Computed values

α-NaFeO2-type KBiS$_{2}$ was studied in DFT (LDA) (remark: doubtful), where its hole mass (harmonic mean over directions) equals 1.690 m_e.
Within GLLB-SC, ordered Ga$_{0.75}$Al$_{0.25}$P (P$\bar{4}$3m, No. 215) (using the Ga$_{3}$AlAs$_{4}$ cell parameters) is found to have a hole mass (harmonic mean over directions) of 0.238 m_e.
Within DFT-PBE, O3-NaCoO$_{2}$ (+1% biaxial strain parallel to (0001)) (remark: doubtful) is found to have a hole mass (harmonic mean over directions) of 3.695 m_e.
Nowotny–Juza LiMgAs (external pressure of 5 GPa) was studied in DFT (LDA), where its hole mass (harmonic mean over directions) equals 0.293 m_e.
Within MS2, TiSiC$_{2}$ (P3m1, No. 156) is found to have a hole mass (harmonic mean over directions) of 0.418 m_e.
Within GLLB-SC, ordered In$_{0.5}$Al$_{0.5}$P (P3m1, No. 156) (-1.6% biaxial strain parallel to (0001)) is found to have a hole mass (harmonic mean over directions) of 0.357 m_e.
Within DFT (LDA), GaAlP2 (P-4m2) is found to have a hole mass (harmonic mean over directions) of 0.282 m_e.
wurtzite AlN (P6$_{3}$mc, No. 186) was studied in WC, where its hole mass (harmonic mean over directions) equals 0.681 m_e.
Within rSCAN, Ga2AlAs3 (I-4m2) is found to have a hole mass (harmonic mean over directions) of 0.167 m_e.
AlIn2P2As (I-4m2) was studied in mBJ, where its hole mass (harmonic mean over directions) equals 0.271 m_e.
Within DFT-PBEsol, NaCl-type CsF (-1% biaxial strain parallel to (001)) is found to have a hole mass (harmonic mean over directions) of 1.722 m_e, an energy relative to the unstrained cell of 1.322 meV/atom and a mean in-plane stress, positive in tension of -0.612 GPa.
zinc-blende ZnTe (-3.6% biaxial strain parallel to (001)) was studied in revPBE+D3(BJ), where its hole mass (harmonic mean over directions) equals 0.201 m_e, its energy relative to the unstrained cell equals 14.92 meV/atom and its mean in-plane stress, positive in tension equals -2.502 GPa. Experimentally, unstrained ZnTe (F-43m) has a hole mass of 0.6 m_e (300 K).
Within PW91, sulvanite Cu3NbSe4 (P-43m) is found to have a hole mass (harmonic mean over directions) of 0.636 m_e.
α-GeTe (R3m) (-1% biaxial strain in the (0001) plane) was studied in revPBE, where its hole mass (harmonic mean over directions) equals 0.218 m_e. Experimentally, GeTe (R3m) has a hole mass of 0.3 m_e (2e+20 carriers per cm³, density-of-states).
ZnSiN$_{2}$ (R$\bar{3}$m, No. 166) was studied in DFT-PBE, where its hole mass (harmonic mean over directions) equals 0.677 m_e.
zinc-blende BAs was studied in DFT (LDA), where its hole mass (harmonic mean over directions) equals 0.234 m_e.